Computed values

Task: estimate the harmonic transition-state theory on optB88-vdW//rev-vdW-DF2 result for the decomposition of surface-bound NH3 to surface-bound NH2 and H on Ru(0001) with 7.9 coadsorbed O atoms per nm² (1.02 nm² cell) (remark: the same calculation in rev-vdW-DF2 missed its lab check on clean surfaces' barriers).
Answer: log10 of the forward rate constant in s⁻¹ (200 °C) -3.7, log10 of the forward rate constant in s⁻¹ (300 °C) -0.7, log10 of the forward rate constant in s⁻¹ (400 °C) 1.4, log10 of the backward rate constant in s⁻¹ (300 °C, per site at unit coverages) 6.1 and log10 of the reaction probability per collision from the gas (300 °C, if the layer doesn't block it) -5.2

Q: What does harmonic transition-state theory on RPBE//rev-vdW-DF2 give for the H-transfer step from adsorbed CH3C(CH2)N to the Mo(110) surface, CH3C(CH2)N* → CH3C(CH)N* + H*?
A: The log10 of the forward rate constant in s⁻¹ (200 °C) is 9.3, the log10 of the forward rate constant in s⁻¹ (300 °C) is 10.0, the log10 of the forward rate constant in s⁻¹ (400 °C) is 10.5 and the log10 of the backward rate constant in s⁻¹ (300 °C, per site at unit coverages) is 5.4.

Task: estimate the harmonic transition-state theory on r2SCAN+rVV10//rev-vdW-DF2 result for the H-transfer step from adsorbed CH3NCH to the Rh(111) surface, CH3NCH* → CH3NC* + H* (remark: the same calculation in rev-vdW-DF2 missed its lab check on barriers; the slab's lower magnetic state isn't used).
Answer: log10 of the forward rate constant in s⁻¹ (200 °C) 6.9, log10 of the forward rate constant in s⁻¹ (300 °C) 8.1, log10 of the forward rate constant in s⁻¹ (400 °C) 8.9 and log10 of the backward rate constant in s⁻¹ (300 °C, per site at unit coverages) 5.5